La-Au-Pb compound LaAuPb (space group No. 216)
functional: r2SCAN meta-GGA
width of the central 80% of the occupied Au d states: 0.88 eV

BaAuP (barium gold phosphide) (space group No. 194)
functional: r2SCAN meta-GGA
width of the central 80% of the occupied Au d states: 2.49 eV

Ca2AuP2 (calcium gold phosphide) (space group No. 127)
functional: r2SCAN meta-GGA
width of the central 80% of the occupied Au d states: 2.09 eV